Simulation summary

1. Ti₂Th₂La₂TlCsO₁₂ (No. 99): DFT (r2SCAN) elastic shear modulus 38 GPa, Young's modulus E 97 GPa
2. RaGe₃ (No. 166): r2SCAN+rVV10 elastic shear modulus 35 GPa, Young's modulus E 86 GPa
3. PdTe₅ (No. 10): r2SCAN+rVV10 elastic shear modulus 21 GPa, Young's modulus E 53 GPa
4. TiPbI₆ (No. 163): r2SCAN+rVV10 elastic shear modulus 7 GPa, Young's modulus E 17 GPa
5. Hf4ZnN2 (Cmcm): DFT (r2SCAN) elastic shear modulus 119 GPa, Young's modulus E 297 GPa
6. HfPo₂ (No. 186): r2SCAN+D4 elastic shear modulus 13 GPa, Young's modulus E 33 GPa
7. Ni₂CoH (No. 164): DFT (r2SCAN) elastic shear modulus 81 GPa, Young's modulus E 215 GPa
8. ZnBeMn₁₁Ca₅P₁₂ (No. 1): DFT (r2SCAN) elastic shear modulus 42 GPa, Young's modulus E 102 GPa
9. Be₃PdRh₃ (No. 107): DFT (r2SCAN) elastic shear modulus 101 GPa, Young's modulus E 262 GPa
10. rhombohedral potassium metaniobate (No. 160): DFT (r2SCAN) elastic shear modulus 41 GPa, Young's modulus E 111 GPa
11. Ba2MgTeS2 (Pnma): r2SCAN+rVV10 elastic shear modulus 23 GPa, Young's modulus E 59 GPa
12. PbZn₃Ni₄ (No. 129): DFT (r2SCAN) elastic shear modulus 24 GPa, Young's modulus E 64 GPa
13. MnAs (Fm-3m): DFT (r2SCAN) elastic shear modulus 43 GPa
14. SnSbO₄ (No. 65): r2SCAN+rVV10 elastic shear modulus 79 GPa, Young's modulus E 208 GPa
15. Sr₁₂Ge₃SiO₈ (No. 137): DFT (r2SCAN) elastic shear modulus 36 GPa, Young's modulus E 89 GPa
16. Al₂B₃O₈H (No. 62): DFT (r2SCAN) elastic shear modulus 23 GPa, Young's modulus E 58 GPa
17. Fe₂Mn₈V₉ (No. 166): DFT (r2SCAN) elastic shear modulus 94 GPa, Young's modulus E 217 GPa
18. Hf₃GaY₂N₃ (No. 63): DFT (r2SCAN) elastic shear modulus 116 GPa, Young's modulus E 281 GPa
19. Ga₆Co₄K (No. 65): DFT (r2SCAN) elastic shear modulus 23 GPa, Young's modulus E 60 GPa
20. BePd₂Li₂ (No. 139): DFT (r2SCAN) elastic shear modulus 33 GPa, Young's modulus E 82 GPa
21. AlCaLiP₂ (No. 10): DFT (r2SCAN) elastic shear modulus 49 GPa, Young's modulus E 117 GPa
22. La₂BaSe₄ (No. 122): r2SCAN+rVV10 elastic shear modulus 32 GPa, Young's modulus E 80 GPa
23. Ba5Hf4TaN10 (P4/n): DFT (r2SCAN) elastic shear modulus 43 GPa, Young's modulus E 115 GPa
24. Al₃Co₃La (No. 129): DFT (r2SCAN) elastic shear modulus 50 GPa, Young's modulus E 120 GPa